Q: What does PBE0-D3(BJ)//ωB97X-D3(BJ) give for the gas-phase ion-pair formation e⁻ + BMe2(NH3) → BMe(NH3)⁺ + CH3⁻ + e⁻ (remark: not checked against measurements)?
A: The thermodynamic energy threshold E_thr at 0 K is 9.56 eV.

Task: estimate the HSE06 on r²SCAN geometries result for an O atom (bonded to 2 Ga and 1 Zn at 1.86 to 2.00 Å) in amorphous InGaZnO4 of low density (5.53 g/cm³) (defect-free, quenched sample 2) (remark: such values missed their lab check; a learned potential made the glass).
Answer: electric quadrupole coupling constant C_Q of the O-17 nucleus 4.34 MHz

Task: estimate the r²SCAN+rVV10 result for the reaction Mo(NtBu)2(NMe2)2 → Mo(NtBu)2(NMe2)* + NMe2* (Mo(NtBu)2(NMe2)2 = bis(tert-butylimido)bis(dimethylamido)molybdenum) at a full inhibitor layer of 3-hexyne (bound by hexyne → C6H9* + ½ H2; 3.4 per nm²) on bare W(110) (1.48 nm² cell).
Answer: Bader charge on the reacting W atom in the transition state 0.65 e, Bader charge on the reacting Mo atom in the transition state 2.08 e and Bader charge on the reacting N atom in the transition state -1.18 e

Task: estimate the ωB97M-V/SMD//B3LYP-D4 result for the fifth transition state in the aqueous cleavage of the Si-O bond of SiF3-OSi(NH2)3 (a cluster model of silicon oxynitride) by HF (3 further explicit waters, etchant at 1 mol/L, associative path; at this point: Si-O breaks).
Answer: Wiberg index of the scissile Si–O bond to the leaving group 0.13, charge of the central Si in Knizia's intrinsic atomic orbital scheme 2.01 e and intrinsic atomic orbital (IAO) charge of the departing oxygen -0.88 e

Task: estimate the ωB97M-V//ωB97X-D3(BJ) result for gaseous AlMe2 (name: dimethylaluminium).
Answer: adiabatic ionization energy 5.99 eV

Q: What does PBEsol ΔSCF on r²SCAN+rVV10 geometries give for an Al atom (bonded to O and 2 C, and to 2 Ir of the surface) of intact adsorbed AlMe2(OiPr) on pristine Ir(111) (θ = 0.98 nm⁻²) (remark: not checked against measurements; partly dissociated, with a bond stretched by over 18%)?
A: The core-level Al 2p3/2 binding-energy shift (relative to Al bonded to O and 2 C in gaseous AlMe2(OiPr), after adding the adsorbate-free surface's work function) is -0.90 eV.

Q: What does HSE06 give for the H-vacancy pair (H_i–v_N) in 2H-aluminium nitride (charge +1, spin 1/2, about C1 symmetry, nucleus: Al with 3 N at 1.85 to 1.89 Å, with the most spin) (remark: this charge is never the stable one)?
A: The aluminum-27 nuclear quadrupole coupling eQV_zz/h is 14.9 MHz, the asymmetry parameter η is 0.28, the net spin within the atom's Voronoi cell is 0.238 electrons, the s-projected spin magnetization within the atom's PAW sphere is 0.027 electrons, the p-orbital spin population in the atom's PAW sphere is 0.054 electrons and the Nd↑ − Nd↓ in the atom's PAW sphere is 0.010 electrons.

Task: estimate the LDA result for rock-salt MgO with 2 Be for Mg in 16 formula units (one quasi-random cell, (111) film at +1% biaxial strain, space group P1, pseudocubic axes a ≤ b ≤ c) (remark: not checked against measurements).
Answer: cell parameter a 4.157 Å, lattice parameter b 4.158 Å, unit-cell edge length c 4.171 Å, volume per f.u. 18.02 Å3 and max. cell-angle deviation from 90° 1.1 deg

Q: What does r²SCAN+rVV10 give for 1L-SnS (SnS-type) (armchair strain: -2%, zigzag axis: fixed, ions relaxed, initial structure: polar) (remark: not checked against measurements)?
A: The 2D normal stress along the armchair axis (tension positive, compression negative) is -0.31 N/m and the stress along the zig-zag direction (2D, positive for tension) is -0.33 N/m.

Q: What does rev-vdW-DF2 give for the reaction CH4* → CH3* + H* on Al-terminated RuAl(100) (remark: not checked against measurements)?
A: The ΔE_rxn (species adsorbed separately) is 0.03 eV.

Q: What does r²SCAN-D4//ωB97X-D3(BJ) give for gaseous CF3Cl (name: chlorotrifluoromethane) (remark: this method's mean absolute error is over its lab check's limit)?
A: The vertical IP is 12.71 eV.

Task: estimate the r²SCAN+rVV10 result for wurtzite AlN containing 16.7 at.% gadolinium relative to total cations ((0001) film, +3% biaxial strain, one Al40Gd8N48 SQS, single-domain) (remark: not checked against measurements).
Answer: elastic constant C11 276 GPa, elastic constant C12 105 GPa, elastic constant C13 106 GPa, elastic constant C33 253 GPa and elastic constant C44 105 GPa

Q: What does r²SCAN+rVV10 give for one Mo atom on free-standing monolayer 1H-MoTe2 with one Mo vacancy (where it lands, in a periodic sheet of 62 atoms)?
A: The energy of the highest occupied state referenced to the atom-side vacuum level is -4.61 eV and the lowest unoccupied eigenvalue aligned to the electrostatic vacuum potential on the atom's side is -4.18 eV.

Task: estimate the HSE06 result for interstitial Co (Co_i) in zinc blende boron monophosphide [F-43m, no. 216] (remark: a lower state may be missing; a charge may not be stable; this method missed its lab check).
Answer: lowest stable charge state q -1 e

Task: estimate the rev-vdW-DF2 result for the reaction Mo(PhEt)2* + O* → Mo(PhEt)* + cyclo[C(CH2CH3)(O)CHCHCHCHCH]* on Mo(321) (PhEt: ethylbenzene) (remark: this method puts whole depositions too far uphill).
Answer: ΔE_rxn (species adsorbed separately) 1.06 eV

Q: What does HSE06 give for the Σ9 (221)[1-10] symmetric tilt grain boundary in diamond-cubic Si (remark: not checked against measurements)?
A: The work of separation per unit area is 3.41 J/m^2.

Q: What does ωB97X-D3(BJ) give for the gas-phase reaction HfCpCl3 + Si(NH2)4 → Hf(NH2)CpCl2 + SiCl(NH2)3 (second reactant: a molecular model of an amino group; surface modeled: silicon nitride) (remark: another of the model's groups binds in the highest saddle, which may lie too low)?
A: The activation entropy ΔS‡ at 298 K and 1 bar for the singlet pathway from isolated reactants is -213.9 J/(mol K) and the ΔE_ZPE (singlet TS minus separated reactants) is 10.9 kJ/mol.

Task: estimate the r²SCAN+rVV10 result for the reaction Ru(tmm)(CO)3 → Ru(tmm)(CO)2* + CO (Ru(tmm)(CO)3 = tricarbonyl(trimethylenemethane)ruthenium) on w-CoO(0001) with a bridging OH density of 5.7 × 10¹⁴ cm⁻² (Co native oxide model) (in-plane cell area 1.40 nm²).
Answer: dTS(Ru–O) of the bond formed in the reaction 2.84 Å, dTS(Ru–C) of the bond cleaved in the reaction 2.81 Å and lower limit on the imaginary-mode wavenumber at the TS 75 1/cm

Task: estimate the scalar-relativistic r²SCAN result for an isolated pair of neutral Cr and Br atoms (lowest electronic state found).
Answer: E_HOMO at R = 0.6 Å -3.02 eV, E_HOMO at R = 0.7 Å -4.69 eV, E_HOMO at R = 0.8 Å -4.50 eV, E_HOMO at R = 0.9 Å -4.92 eV, E_HOMO at R = 1 Å -4.35 eV and E_HOMO at R = 1.1 Å -4.58 eV

Q: What does r²SCAN ΔSCF on r²SCAN+rVV10 geometries give for a C atom (bonded to 3 H and In; C-In 2.18 Å; one of 2 alike) of intact adsorbed InMe3 on amorphous SiO2 with 4.1 OH per nm² (coverage 0.69 per nm²) (remark: not checked against measurements; one small patch, and a learned potential made the glass; the surface is metastable, as it has a lower form)?
A: The chemical shift ΔEb of the C 1s core level relative to C with 3 H and one In as bonded neighbours in an isolated In(CH3)3 molecule is -0.34 eV, the initial-state part of the C 1s shift (relative to C bonded to 3 H and In in gaseous InMe3) is 0.34 eV and the final-state (screening) part of the C 1s shift (relative to C bonded to 3 H and In in gaseous InMe3) is -0.68 eV.

Q: What does B3LYP-D4/C-PCM with no outer waters give for aqueous [Ti(OH)(H2O)5]³⁺ (octahedral, singlet)?
A: The r(O–H) for the most positive H is 0.974 Å, the zero-point energy (ZPE) is 363.1 kJ/mol and the Ti coordination number is 6.

Q: What does ωB97M(2)//PBE0-D3(BJ) give for the gas-phase reaction Mo(NEtMe)6 → Mo(NEtMe)5 + NEtMe (remark: not checked against measurements; the functionals disagree widely)?
A: The bond dissociation enthalpy (BDE) at 298 K is 183.8 kJ/mol.

Q: What does PBEsol + Boltzmann transport with a constant relaxation time give for δ-Pd2Al3 (geometry optimized at the r²SCAN level) (remark: the same calculation in r2SCAN missed its lab check on Hall coefficients for a constant mean free path)?
A: The weak-field ordinary Hall coefficient at 295 K with the magnetic field along the a axis is 2.65 ×10⁻¹⁰ m³/C, the RH (ordinary, B → 0, B ∥ c, T = 295 K, negative if electron-like) is 3.69 ×10⁻¹⁰ m³/C and the orientation-averaged normal Hall coefficient at 295 K (low field, negative for n-type conduction) is 3.00 ×10⁻¹⁰ m³/C.

Q: What does rev-vdW-DF2 give for an ordered monolayer of the phosphonic acid C18H39O3P (R-PO(OH)2 → RPO3H* + H*, R = octadecyl, H* on a surface anion) on bare wurtzite ZnO(10-10) (2.39 molecules per nm², 2 per cell) (remark: not checked against measurements; protons moved, so the layer isn't quite the equation's product)?
A: The reaction energy per molecule relative to the uncoated surface and gas-phase molecules (negative = favorable) is -4.57 eV and the area-normalised energy of reaction between the uncoated substrate and the vapour (negative when exothermic) is -10.9 eV/nm².